Computed values

Formula	Symmetry	System	Functional	Remark	Result
rhombohedral YSb₃Te₆	R3m, rhombohedral	-	r2SCAN	-	shear modulus μ 15 GPa; Young's modulus E 38 GPa
orthorhombic Li₂PdCl₄	Cmce, orthorhombic	-	r2SCAN	-	shear modulus μ 16 GPa; Young's modulus E 40 GPa
(112̄0) trigonal Fe₃Co₄Ge₂ surface	P3̄m1, trigonal	-	r2SCAN	-	work function Φ 4.75 eV
Co2FeAl	Fm-3m	-	PBEsol+DMFT at 600 K with a fixed double counting	-	relative DMFT spectral weight of the magnetic ions at the poorer gap edge (taken as 0 for no gap or a gap set by a wide band) 0.00 %
cubic SiAs₄S₈	F4̄3m, cubic	-	r2SCAN+rVV10	-	computed band gap 1.16 eV
Y2O2Te	I4/mmm	-	r2SCAN	-	ρ_calc 5.84 g/cm^3; decomposition energy (negative if stable) -108 meV/atom; E_coh per atom 6.49 eV/atom
AgCdAlTe3	Cm	-	r2SCAN+rVV10	-	shear modulus μ 15 GPa; Young's modulus E 40 GPa
hexagonal SiP (silicon monophosphide)	P6₃/mmc, hexagonal	-	r2SCAN	-	shear modulus μ 25 GPa; Young's modulus E 59 GPa
orthorhombic PuRhB₄	Pbam, orthorhombic	-	r2SCAN	-	atomic volume 10.3 Å3/atom
(010) orthorhombic dibarium silicate surface	Pnma, orthorhombic	-	r2SCAN	-	surface formation energy 0.81 J/m²
Ca5Y3S8	R-3m	-	r2SCAN+rVV10	-	ρ_calc 3.44 g/cm^3; decomposition energy (negative if stable) 17 meV/atom; E_coh per atom 5.45 eV/atom; Fermi-level density of states 0.30 per eV per atom
monoclinic Ba₃CaP₂Cl₂	Cm, monoclinic	-	r2SCAN+rVV10	-	shear modulus μ 17 GPa; Young's modulus E 42 GPa
orthorhombic RuIrO₄	Cmmm, orthorhombic	-	r2SCAN	the magnetic order is undecided	net spin moment 0.04 Bohr magnetons per atom
(010) cryolite-type Na₃ScCl₆ surface	-	-	r2SCAN	-	ionisation energy 7.64 eV
α-cadmium diphosphide	-	-	derived from r2SCAN+rVV10 and from the RPA on formation and cohesion (on r2SCAN's orbitals)	-	heat released on formation per unit volume in the random phase approximation 1.01 kJ/cm³
tetragonal Li₃Pd₄Bi	I4/mmm, tetragonal	-	r2SCAN	-	shear modulus μ 24 GPa; Young's modulus E 66 GPa
cubic IrSbTe	P2₁3, cubic	-	r2SCAN+D4	-	formation enthalpy -0.49 eV/atom
KSbP2S6	P21	-	r2SCAN	-	net spin moment 0.00 Bohr magnetons per atom
SrCaTi2O6	Cmcm	-	AFQMC on the volume (with the RPA's size correction)	-	B0 (AFQMC) 189.7 GPa; AFQMC equilibrium volume 11.49 Å3/atom; volume correction ΔV/V from AFQMC -0.6 %
tetragonal Ti₂MoPb	P4/mmm, tetragonal	-	r2SCAN	-	compression modulus 138 GPa
orthorhombic GeTe (germanium(II) telluride)	Pnma, orthorhombic	(100)-oriented surface	r2SCAN+rVV10	-	ionisation energy 4.51 eV
hexagonal CaZn₂	P6₃/mmc, hexagonal	-	PBEsol	-	computed band gap 0.00 eV
(101̄1) rhombohedral Ca₂Ni₇ surface	R3̄m, rhombohedral	-	r2SCAN	-	surface formation energy 1.55 J/m²
LiSrPO4	P61	-	r2SCAN	-	net spin moment 0.00 Bohr magnetons per atom